formula	space group	system	functional	remark	result
Pd3Au2In2	C2/m	on the lattice of Pd3Cu2In2	LDA	-	average DOS within approximately ±0.2 eV of the Fermi level 0.311 states/eV per atom
Ti4AgAl5	P4/mmm	+1.6% uniaxial strain along [001]	PBEsol	-	average DOS within approximately ±0.2 eV of the Fermi level 0.745 states/eV per atom; strain-induced change in total energy 1.096 meV per atom; uniaxial normal stress (compression negative) 1.320 GPa
hexagonal RbTiBr3	P63/mmc, No. 194	-	r²SCAN	-	average DOS within approximately ±0.2 eV of the Fermi level 0.535 states/eV per atom; DOS spin polarization near EF 80.49 %
hexagonal WV2S4Se2	P-6m2, No. 187	-	rev-vdW-DF2	-	average DOS within approximately ±0.2 eV of the Fermi level 0.487 states/eV per atom; DOS spin polarization near EF -40.84 %; largest atomic spin magnetic moment 0.674 μB
BaPbTa2O6	P4/mmm	+2% biaxial strain in the (001) plane, other dimensions held	r²SCAN	-	average DOS within approximately ±0.2 eV of the Fermi level 0.358 states/eV per atom; strain-induced change in total energy 14.77 meV per atom; average in-plane stress (σxx + σyy)/2 (tensile > 0) 8.604 GPa
YZnIn	P-6m2	-	vdW-DF3-opt1	-	average DOS within approximately ±0.2 eV of the Fermi level 0.630 states/eV per atom; mean Fermi speed 5.133 10⁵ m/s
orthorhombic Ni2PdAgIn2	Amm2, No. 38	-	revTPSS	-	average DOS within approximately ±0.2 eV of the Fermi level 0.513 states/eV per atom
monoclinic Cu4ReTe3Se	Cm, No. 8	-	PBEsol	-	average DOS within approximately ±0.2 eV of the Fermi level 0.810 states/eV per atom
CuTe	P42/mnm	-	rMS-RPBEl	-	average DOS within approximately ±0.2 eV of the Fermi level 0.811 states/eV per atom
rhombohedral WTi2Mo2C5	R3m, No. 160	-	GAM	-	average DOS within approximately ±0.2 eV of the Fermi level 0.489 states/eV per atom
hexagonal Mn2Sn	P-62m, No. 189	NM calculation	vdW-DF-cx	-	average DOS within approximately ±0.2 eV of the Fermi level 1.709 states/eV per atom
tetragonal Mn2CoInN	P4/mmm, No. 123	+2% biaxial (001) strain at constant perpendicular cell length	PBEsol	-	average DOS within approximately ±0.2 eV of the Fermi level 1.008 states/eV per atom; DOS spin polarization near EF -14.64 %; largest atomic spin magnetic moment 1.736 μB; average in-plane stress (σxx + σyy)/2 (tensile > 0) 9.419 GPa
cubic Cr6SnPb	Pm-3, No. 200	fixed Mo6SnPb cell	r²SCAN	doubtful: a control may not isolate what it is meant to, or may not be quite as described	average DOS within approximately ±0.2 eV of the Fermi level 0.790 states/eV per atom
orthorhombic VW3	Immm, No. 71	(010) biaxial strain, ε = -2.4%	MS-B86bl	-	average DOS within approximately ±0.2 eV of the Fermi level 0.406 states/eV per atom; mean Fermi speed 7.261 10⁵ m/s
trigonal Nb3Al2Mo4	P-3m1, No. 164	-4.5% uniaxial deformation along [1-100]	r²SCAN+rVV10	-	average DOS within approximately ±0.2 eV of the Fermi level 0.570 states/eV per atom
trigonal LiHf2Cl6	P-31m, No. 162	P = 0.5 GPa	OFR2	-	average DOS within approximately ±0.2 eV of the Fermi level 0.776 states/eV per atom
orthorhombic PtSn4	Ccce, No. 68	uniaxial [100] strain of +1%, laterally clamped	PBEsol	-	average DOS within approximately ±0.2 eV of the Fermi level 0.314 states/eV per atom; strain-induced change in total energy 1.020 meV per atom; uniaxial normal stress (compression negative) 1.367 GPa
tetragonal Ta2Ir	I4/mmm, No. 139	-	vdW-DF-C09	-	average DOS within approximately ±0.2 eV of the Fermi level 0.934 states/eV per atom; mean Fermi speed 3.788 10⁵ m/s
CaCrRh2	P4/mmm	at 12 GPa	PBEsol	-	average DOS within approximately ±0.2 eV of the Fermi level 0.769 states/eV per atom; mean Fermi speed 3.371 10⁵ m/s; DOS spin polarization near EF 22.43 %; largest atomic spin magnetic moment 1.680 μB; MAE per atom (> 0 for easy axis) 0.047 meV per atom; magnetocrystalline anisotropy energy density (positive for an easy axis) 0.511 MJ/m³
rhombohedral Zr4CrN5	R-3m, No. 166	+3.6% uniaxial deformation along [0001]	WC	-	average DOS within approximately ±0.2 eV of the Fermi level 0.294 states/eV per atom; DOS spin polarization near EF -16.86 %; largest atomic spin magnetic moment 2.191 μB
rhombohedral NiZn2Cu4	R3m, No. 160	fixed NiAg2Cu4 cell	r²SCAN	-	average DOS within approximately ±0.2 eV of the Fermi level 0.445 states/eV per atom
trigonal Ir2Pt	P-3m1, No. 164	-	r²SCAN	-	average DOS within approximately ±0.2 eV of the Fermi level 1.111 states/eV per atom; mean Fermi speed 4.911 10⁵ m/s; G_VRH 155.8 GPa; E_VRH 403.2 GPa; second-order elastic constant C11 554.5 GPa; second-order elastic constant C12 229.9 GPa
tetragonal FeRh4ZnPb2	P4/mmm, No. 123	-	r²SCAN	-	average DOS within approximately ±0.2 eV of the Fermi level 0.467 states/eV per atom; DOS spin polarization near EF -48.17 %; largest atomic spin magnetic moment 3.417 μB; atomic orbital magnetic moment (most magnetic element) 0.073 μB
UNi4Al	F-43m	+3% biaxial strain in the (001) plane	LDA+SOC	-	average DOS within approximately ±0.2 eV of the Fermi level 1.312 states/eV per atom; strain-induced change in total energy 15.37 meV per atom; average in-plane stress (σxx + σyy)/2 (tensile > 0) 6.140 GPa